DFT results

Calculations on aluminum atoms randomly occupying iridium lattice sites in IrAl (Pm-3m) (11.8 per 100 lattice sites, or 24% of the Ir sites) with PBEsol (remark: a cell changed shape, which a film might not allow) yield a typical distance from Ir to the nearest Ir of 2.89 Å, a typical distance from Ir to the nearest Al of 2.55 Å and a typical distance from Al to the nearest Al of 2.67 Å.